Simulation summary

MoC [P6_3mc, #186] / PBEsol / V/N 11.7 Å3/atom